Simulation summary

HSE06 hybrid DFT run on W2Ir3Ru3 intermetallic (P-3m1) finished: average DOS within approximately ±0.4 eV of the Fermi level = 0.330 states/eV per atom, Voigt–Reuss–Hill shear modulus = 237.0 GPa, Young's modulus (Voigt–Reuss–Hill average) = 589.1 GPa, C11 = 712.7 GPa, C12 = 216.7 GPa, C13 = 200.3 GPa
HSE06+D3 run on CO2 (P42/mnm), at 4 GPa finished: calculated band gap = 8.51 eV
r2SCAN meta-GGA run on Pd2AuTl intermetallic (P42/mmc) finished: average DOS within approximately ±0.4 eV of the Fermi level = 0.350 states/eV per atom
HSE06 hybrid DFT run on Fe8GaP4 (iron gallium phosphide) (I4/m) finished: calculated band gap = 0.00 eV
GGA-PBEsol run on FePtNi4 intermetallic (C2/m) finished: a = 7.956 Å, cell length b = 3.562 Å, unit-cell parameter c = 5.087 Å, calculated density = 11.80 g cm⁻³, ⟨d_NN⟩ = 2.480 Å, conventional-cell β = 108.6 degrees
HSE06 hybrid DFT run on MnAg3Se4 (manganese silver selenide) (I-42m), AFM, alternating (110) planes finished: magnetic moment per atom = 0.00 μB/atom
rMS-RPBEl run on La3Ni2S6 (lanthanum nickel sulfide) (I4/mmm), (001) biaxial strain, ε = -2.4% finished: average DOS within approximately ±0.4 eV of the Fermi level = 0.429 states/eV per atom
r2SCAN meta-GGA run on Sr2CuF6 (Cmce), +1% uniaxial strain along [100] finished: longest Cu–X distance (X = first-shell neighbor) = 1.896 Å, mean strain normal to the load axis = -0.343 %